Crystal & Space group & Case & measured & Functional & Hole mass (harmonic mean over directions) [m_e] & Energy relative to the unstrained cell [meV/atom] & Uniaxial stress, positive in tension [GPa] \\
\hline
zinc oxide & F$\bar{4}$3m & +2.4% uniaxial deformation along [110], cell otherwise fixed & unstrained ZnO (wurtzite, P63mc): hole mass 0.59 m_e & PBE+D3(BJ) & 0.339 & 4.012 & 4.826 \\